We ran RPBE on r2SCAN geometries on substitutional Ta on the Mo site in hexagonal MoC (P$\bar{6}$m2) (chemical potentials bounded by the elemental phases or spontaneous vacancy formation, competing compounds not considered) (remark: not checked against measurements) and found that its solution energy of Ta under Mo-rich conditions, relative to bulk Ta is -0.18 eV and its solution energy of Ta under C-rich conditions, relative to bulk Ta is -0.55 eV.
When substitutional Fe on the Hf site in ordered Hf$_{0.5}$Zr$_{0.5}$O$_2$ (Pc) (polar orthorhombic phase, Hf and Zr in alternate (001) planes, charge +1, spin 5/2, about C1 symmetry, nucleus: O with 1 Fe at 1.88 Å, 1 Hf at 2.11 Å and 1 Zr at 2.23 Å, 1.88 Å from the atom with the most spin) is calculated with PBEsol on HSE06 geometries (remark: a lower, rearranged state exists; not a gapped ground state in this method), the ¹⁷O A$_{iso}$ is -3.80 MHz, the axial component of the ¹⁷O hyperfine tensor, (A∥ − A$_{iso}$)/2 is -5.49 MHz, the eQV_zz/h at the ¹⁷O nucleus is -3.69 MHz and the net spin within the atom's Voronoi cell is 0.170 electrons.
We ran r2SCAN+rVV10//rev-vdW-DF2 on the elementary step HCOOH* → COOH* + H* on PF$_3$-covered Ru(0001) with 2.9 preadsorbed PF$_3$ per nm² (slab cell with a surface area of 1.02 nm²) (remark: the same calculation in rev-vdW-DF2 missed its lab check on clean surfaces' barriers) and found that its E$_{TS}$ − E$_{IS}$, with the adsorbed reactant as initial state is 0.22 eV, its reverse E$_a$ relative to isolated adsorbed products is 0.94 eV and its change in apparent activation energy relative to the clean surface, both measured from the gas phase is 0.04 eV.
When the Ti$_5$Si$_3$(0001) slab with one In atom substituted at the Si site 2.6 Å below its Si/Ti-terminated surface is calculated with RPBE on rescaled rev-vdW-DF2 geometries (remark: the same calculation in rev-vdW-DF2 missed its lab check on pure metals; reference state: run without spin, though it may be magnetic), the segregation energy E$_{seg}$ with respect to the same type of site at a depth of 5.1 Å (negative if this site is favoured) is -0.07 eV.
When a defect pair of H in an interstitial position and substitutional Al on the Ge site in rutile GeO$_2$ (P4$_2$/mnm) (charge 0, C1 symmetry, local vibrational mode: the 4th highest of 4, in a phonon gap) is calculated with r2SCAN (remark: may lie within the host's longitudinal optical band), the mode kinetic energy fraction on O at 1.89 Å from the defect's Al is 0.02 and the tilt of the defect Al atom's oscillation direction away from the c-axis is 27 deg.
When OH on S's site in free-standing monolayer PdS2 (pentagonal) is calculated with HSE06 (remark: such sites, shapes and spins missed their lab check), the net spin magnetic moment (q = +1) is 0.0 μ_B, the net spin magnetic moment (q = 0) is 1 μ_B and the net spin magnetic moment (q = -1) is 0.0 μ_B.
We ran r2SCAN on a defect pair of H in an interstitial position and a vacancy on the C sublattice in 4H-SiC (C(k) site, total magnetization 0 μ_B (q = +1) and 1 μ_B (q = 0)) (remark: such barriers missed their lab check, and real ones can be far lower) and found that its electron capture barrier from Marcus theory (initial charge state +1) is 0.25 eV, its classical barrier for hole capture at charge state 0 (configuration-coordinate diagram) is 0.79 eV and its Marcus barrier for hole capture in charge state 0 is 0.74 eV.
We ran r2SCAN+rVV10 on a single Mn atom adsorbed on the Mo(110) surface at a biaxial tensile strain of 3% (remark: this method missed its lab check on metal adatoms) and found that its adatom adsorption energy E$_{ads}$ (gas-phase atom as zero, negative if bound) is -3.321 eV.
When the reaction CoCp(CO)2 → Co(C5H5)(CO)* + CO* (dissociative adsorption) on Au(111) surface, no adsorbates or surface termination groups (in-plane supercell area 1.16 nm²) is calculated with rev-vdW-DF2//r2SCAN+rVV10 (remark: r2SCAN+rVV10 missed its lab check on barriers), the barrier height referenced to the adsorbed state is 0.78 eV, the transition state energy with respect to the isolated reactants is 0.00 eV, the reverse activation energy is 0.20 eV and the energetic span δE, max(E$_j$ − E$_i$) with state j after state i is 0.78 eV.
We ran HSE06 ΔSCF on an O atom (bonded to 2 Si at 1.63 Å with an angle of 122°; 4.3 Å from the defect's centre; 3.1 Å into the amorphous SiO2 from the interface at the Si face (0001) of 4H-SiC) at an O vacancy (charge 0; 5.4 Å into the amorphous SiO2 from the interface at the C face (000-1) of 4H-SiC) in a stack of nitrided SiO2 on the polar faces of 4H-SiC (remark: atoms' shifts narrowly missed their lab check; one small model of the interface) and found that its core-level shift (CLS) of O 1s from its mean binding energy inside the pristine (defect-free) amorphous SiO$_2$ is -0.84 eV.
When a Ga atom (bonded to 4 O; 3.24 Å from the defect) at interstitial H (charge -1; as H on metal; nearest metals Ga at 1.5 Å, Ga at 2.7 Å, Ga at 2.8 Å, Ga at 3.2 Å and Zn at 3.4 Å) in a-GaZnO (Ga:Zn = 5:1) is calculated with HSE06 on r2SCAN geometries (remark: such values missed their lab check; a learned potential made the glass; usually not the lowest form at this charge), the ⁷¹Ga quadrupolar coupling constant C_Q is -16.2 MHz.
We ran PBE0-D3(BJ)//ωB97X-D3(BJ) on the gas-phase dissociative electron attachment e⁻ + IrCp(NCMe) → IrCp⁻ + MeCN (NCMe: acetonitrile) (remark: not checked against measurements) and found that its minimum energy thermochemically required for the reaction at 0 K is 2.04 eV.
We ran B2GP-PLYP-D3(BJ)//ωB97X-D3(BJ) on the gas-phase dissociative electron attachment e⁻ + CoCp(PF3) → Co(PF3) + Cp⁻ (remark: not checked against measurements) and found that its minimum energy thermochemically required for the reaction at 0 K is 1.66 eV.
When K on In's site in wurtzite InN (P63mc) is calculated with r2SCAN (remark: this charge state isn't settled), the net atomic charge of K from Bader analysis, defect charge state +1 is 0.78 e and the net atomic charge of K from Bader analysis, defect charge state 0 is 0.76 e.
We ran r2SCAN+rVV10//rev-vdW-DF2 on WCl$_6$* + Si* → WCl$_5$* + SiCl* on tetragonal WSi$_2$(112) (Si termination, precovered with 14.5 Si per nm²) (slab cell with a surface area of 1.24 nm²) (remark: the same calculation in rev-vdW-DF2 missed its lab check on clean surfaces' barriers; the layer rearranges into a lower form than its reference; an adsorbed state may be short-lived; the surface itself rearranges; the search may have missed a lower arrangement of the layer) and found that its reaction barrier referenced to the separately adsorbed reactants is 1.09 eV.
We ran rev-vdW-DF2 on the reaction Al(CH3CH(CH2)CH3)(acac)* → Al(CH3CH(CH2)CH3)* + acac* on Al-terminated Ni2Al3(10-11) (acac: acetylacetonate) and found that its stretched Al-O bond length in the TS geometry (bond breaking) is 3.26 Å, its magnitude of the TS imaginary frequency with the slab atoms held fixed is 50 1/cm and its zero-point energy contribution to the forward activation barrier is 0.02 eV.
When one impact of a neutral 25 eV Ar atom on WSe$_2$ (monolayer) (impact along the surface normal, target point offset 0.1 Å from the center of the largest top-layer opening, initial lateral distances 1.81 and 1.94 Å to top Se atoms, substrate temperature 0 K, depths referenced to the highest host atom, positive inward) is calculated with r2SCAN molecular dynamics (remark: one trajectory, not a mean), the instantaneous slab kinetic energy (t = 223 fs) is 9.74 eV and the instantaneous slab kinetic energy (t = 306.2 fs) is 7.18 eV.
We ran LAK on r2SCAN geometries on an O atom (bonded to 3 Ga; 2.75 Å from the defect) at an O vacancy with one H 3.0 Å away (charge -1; as H on metal; the missing O was bonded to 3 Ga; the metals nearest to the vacant site are Ga at 1.5 Å, Ga at 1.8 Å, Ga at 2.3 Å, Ga at 3.2 Å and Ga at 3.5 Å) in amorphous Ga$_2$O$_3$ (remark: such values missed their lab check; a learned potential made the glass; metals trap two of the electrons) and found that its ¹⁷O quadrupole coupling C_Q (eQV_zz/h) is 5.90 MHz.
We ran r2SCAN on in-plane Ge diffusion at the Ir(111)/TiN(111) coincidence interface (Ti-terminated TiN) (coincidence-site match of 16:13 surface cells, θ = 13.9°, TiN strain 0.8%, 0.8%) (remark: this method missed its lab check; an idealized interface; metastable, as the host can rebuild around the defect) and found that its energy difference between the substitutional Ge–vacancy pair on Ir sites and the most stable state of Ge there is 1.03 eV.
When Al-substituted Pbca HfO$_2$ (antipolar orthorhombic), Al/(all cations) = 12.5%, compensating O vacancy site fraction = 3.12% (Hf$_{28}$Al$_4$O$_{62}$ SQS supercell, one configuration, matched to the polar phase's (001) plane at +2% biaxial strain, own lowest-energy orientation) is calculated with r2SCAN (remark: not checked against measurements), the calculated band gap (counting any defect levels) is 4.34 eV.
We ran HSE06 on a defect pair of Sb on a lattice site and Bi on a lattice site in c-Si (total spin moment of 1 μB in the +1 charge state and 0 μB in the 0 charge state) (remark: it has rearranged away from the named sites; the pair isn't bound at some charges; one vibration describes it poorly; such values missed their lab check) and found that its Huang–Rhys factor on the q = +1 potential energy surface, starting from the q = 0 structure is 52, its energy of the effective phonon mode at charge +1, 1D configuration coordinate for the +1/0 transition is 8 meV, its energy of the effective phonon mode at charge 0, 1D configuration coordinate for the +1/0 transition is 9 meV and its PL FWHM (0 K, hole capture, initial charge 0) is 0.10 eV.
We ran LDA on Si-Ce co-doped m-ZrO$_2$ (P21/c), 3.12 cat% Si and 3.12 cat% Ce (fully relaxed, single Zr$_{30}$SiCeO$_{64}$ SQS) and found that its tr(ε^S)/3 (static, relative) is 19.3, its smallest principal component of the clamped static dielectric tensor is 16.4, its middle principal static relative permittivity at fixed strain is 19.7 and its largest principal static dielectric constant at fixed strain is 21.7.
When a defect pair of substitutional Fe on the Ga site and substitutional As on the N site in wurtzite GaN (P6$_3$mc) (charge -1, spin 2, about C1 symmetry, nucleus: Ga with 4 N at 1.90 to 1.96 Å, 3.26 Å from the atom with the most spin) is calculated with DD-PBE0 on HSE06 geometries, the ⁶⁹Ga quadrupolar coupling constant C$_Q$ is -14.3 MHz and the net spin within the atom's Voronoi cell is 0.007 electrons.
When a defect pair of a vacancy on the O sublattice and substitutional Al on the Si site in tetragonal HfSiO$_4$ (I4$_1$/amd) (charge 0, Cs symmetry, local vibrational mode: the highest of 2, in a phonon gap) is calculated with HSE06 at r2SCAN's lattice (remark: its lab check passed, but had no case like this), the harmonic vibrational wavenumber is 831 1/cm.
We ran LAK with a full core hole on r2SCAN geometries on an O atom (neighbours In at 2.00 Å (which has 4 O), In at 2.13 Å (6 O), In at 2.14 Å (6 O); 2.74 Å from the defect) at an O vacancy (charge +2; the missing O was bonded to 4 In; nearest metals In at 2.3 Å, In at 2.5 Å, In at 2.5 Å, In at 2.7 Å and In at 3.7 Å) in amorphous In$_2$O$_3$ (spectrum broadened by 1 eV, photon energies calibrated using the experimental ZnO peak) (remark: not checked against measurements; a learned potential made the glass) and found that its O K-edge XAS peak cross-section (1st of 5 peaks) is 0.93 Mb, its O K-edge XANES peak height (absolute cross section, 2nd of 5 peaks) is 0.50 Mb, its O K-edge absorption cross section at the 3rd of 5 peaks is 0.53 Mb, its O K-edge absorption cross section at the 4th of 5 peaks is 0.49 Mb and its O K-edge absorption cross section at the 5th of 5 peaks is 0.43 Mb.
When an unsupported nanowire of diameter 0.78 nm with its axis along [100], made of cubic CoSi (P2$_1$3) (20 atoms per unit cell, composition Co$_{10}$Si$_{10}$) is calculated with RPBE on rescaled r2SCAN geometries (remark: functionals differ widely on its moments), the lowest site magnetic moment (largest moment taken as positive) is -0.48 μ_B and the Σμ_i over all atoms in the 20-atom cell is 0.30 μ_B.
We ran r2SCAN+rVV10//rev-vdW-DF2 on the reaction AlH2(acac)* → AlH(acac)* + H* on Al-terminated NiAl(100) (acac: acetylacetonate) (remark: this method puts whole depositions too far uphill; a bond is so stretched that an adsorbate may be little more than its pieces) and found that its Δ$_r$E for separately adsorbed species is 0.05 eV.
We ran PBEsol ΔSCF on r2SCAN+rVV10 geometries on a surface Ti atom (bonded to 5 N, and to N of the adsorbate; 0.1 Å above the adsorbate-free surface's top heavy atom; one of 4 alike) beside the adsorbed product of the step Hf(NMe2)3* → Hf(NMe2)2* + NMe2* (earlier: Hf(NMe2)4 dissociates at its bond to NMe2) on bare TiN(100) (coverage 0.86 per nm²) (remark: its lab check passed, but had no case like this; the program warned about the relaxation's electronic state; its calibration, in a metal, may not carry over; the product may have lower forms) and found that its Ti 2p3/2 BE (vs. E$_F$, one-point calibration to experiment) is 454.85 eV.
We ran r2SCAN ΔSCF on r2SCAN+rVV10 geometries on a Hf atom (bonded to 4 N, and to 2 O of the surface) of intact adsorbed Hf(NEtMe)4 on hydroxylated ($\bar{1}$11) face of monoclinic-phase ZrO$_2$ bearing 4.5 bridging OH groups per square nanometer (coverage = 0.75/nm2) (remark: its lab check passed, but had no case like this; its calibration, in a metal, may not carry over; at best metastable, as a reacted form is lower; a bond of the surface opens; less sure for a transition metal in a compound) and found that its binding energy E$_b$ of the hafnium 4f7/2 level with respect to the vacuum level of the surface without adsorbates (calibrated to one measured line) is 20.26 eV.
We ran ωB97X-D3(BJ) on gaseous IrH(CH3)Cl(CO)3 and found that its dipole moment is 4.06 D.
We ran r2SCAN+rVV10 on wurtzite ZnO with Zr on 4.17% of the cation sites and compensating vacancies on 4.17% of the cation sites (stress-free, one quasi-random Zn44Zr2O48 cell) and found that its average volume per cation is 23.46 Å^3, its axial ratio is 1.582 and its mean dimensionless internal parameter, u is 0.3877.
When one additional B atom incorporated in an amorphous Ti$_{35}$Al$_{15}$N$_{50}$ matrix (in one cell, at the highest saddle of the easiest endless path, with nearby atoms N 1.36, Ti 2.14, Ti 2.21, Ti 2.40 Å away) is calculated with r2SCAN (remark: a learned potential made the glass), the QTAIM charge on B is 0.21 e, the estimated boron partial volume v_B is 13.1 Å^3 and the maximum host-atom displacement (Ti atom) is 1.01 Å.